Computed values

| Formula | Space group | Case | Functional | Remark | Result | experiment |
|---|---|---|---|---|---|---|
| SrBiO2Br | P2_1/m | - | MACE-MPA-0 (machine-learned potential) | - | formation energy from the elements -2.11 eV/atom | - |
| Ca4Sb2N | - | (100) film, about 10 Å thick (on the ordered crystal's own axes), with Ba for the outermost Ca | DFT (PBEsol) | - | ⟨d_NN⟩ 2.641 angstrom; thickness excluding van der Waals radii 8.474 angstrom; minimum distance d_min from a substitution site to any atom in the rest of the slab 2.769 angstrom | - |
| 2H-YCuO2 | P63/mmc | In substituting for Cu, 1 in 8 | vdW-DF | - | theoretical largest E_g near the Fermi energy 1.367 eV; theoretical energy of the lowest unoccupied state relative to the highest occupied state 1.367 eV | undoped YCuO2 (phase not stated): optical gap = 3.5 eV |
| Sc2AlNbO7 | Cm | - | r2SCAN+rVV10 | doubtful | harmonic mean of the directional hole effective masses 3.556 m_e | - |
| MgPdF4 | Cmmm | (010) facet, 6.7 Å slab | DFT (PBEsol) | - | E_surf 0.47 J m-2 | - |
| Sc4AuSe3 | P2/c | - | DFT (r2SCAN) | - | unit-cell edge length a 6.845 angstrom; unit-cell parameter b 7.788 angstrom; cell parameter along the c axis 6.619 angstrom | - |
| La2Nb2O5S2 | I4/mmm | point defect N(O) (4-fold site), dopant: N, 10% | v2-sregTM | - | DOS within ~0.4 eV of E_F 0.321 states/eV per atom | - |
| RhAg2F8 | C2/m | (100) facet, 14.5 Å slab | DFT (PBEsol) | - | ⟨d_NN⟩ 1.990 angstrom; film thickness (nucleus to nucleus) 12.79 angstrom; smallest interatomic separation 1.835 angstrom | - |
| fcc Co | - | (111) facet, 14.0 Å slab | DFT (PBEsol) | - | DOS within ~0.2 eV of E_F 1.091 states/eV per atom; spin polarization near the Fermi level -72.33 %; maximum local spin moment 1.682 μ_B; m_L (most magnetic element) 0.070 μ_B | - |
| KAgReBrCl5 | P1 | - | DFT (r2SCAN) | - | ρ_calc 3.735 g cm⁻³; ⟨d_NN⟩ 2.505 angstrom; unit-cell edge length a 6.583 angstrom; unit-cell parameter b 6.750 angstrom; cell parameter along the c axis 6.755 angstrom; mean shortest distance from Cl to any other atom 2.368 angstrom | - |
| L12 CrNi3 | - | - | PET-OMat-S (machine-learned potential) | - | G_VRH 97.14 GPa; E_VRH 246.9 GPa; elastic stiffness c11 264.4 GPa; elastic stiffness c12 137.4 GPa; elastic stiffness c44 129.2 GPa; Poisson's ratio (Hill) 0.271 | - |
| NaBa3RuO6 | R-3c | Cs substituting for Ba, 1 in 12 | DFT (r2SCAN) | not the ground state | unit-cell edge length a 10.20 angstrom; cell parameter along the c axis 11.88 angstrom; average of the 8 shortest interatomic distances from the doping site 2.929 angstrom; per-atom volume change ΔV/V_0 1.239 % | - |
| Co4Pd3 | Immm | (100) facet, 3.9 Å slab | DFT (PBEsol) | - | total magnetic moment per atom 1.24 μ_B/atom | - |
| Y8SbTe4Se3 | R-3m | point defect Br(Te) (site 1 of 2), 1 in every 8 substituted | r2SCAN+SOC | - | DOS within ~0.4 eV of E_F 0.455 states/eV per atom | - |
| Ag2AlGaS4 | I-4 | - | r2SCAN+D3(BJ) | doubtful: it includes the strain energy of another functional's geometry | formation energy from the elements -0.81 eV/atom | - |
| KHI2 | I4/mcm | (100) facet, 3.9 Å slab | DFT (LDA) | - | E_surf 0.24 J m-2 | - |